First-principles data

N in place of O with additional F near the interface of amorphous SiO$_2$ atop amorphous InGaZnO$_4$ in model 2, 3.5 Å into the amorphous InGaZnO4 from interface 1 by HSE (remark: one site in one model; a metastable level; the glass itself may hold the carrier; includes a wider rearrangement of the stack; an unsure charge correction; this method missed its lab check) → Fermi level above the amorphous InGaZnO$_4$ VBM at which charge states +6 and +5 have equal formation energy 1.67 eV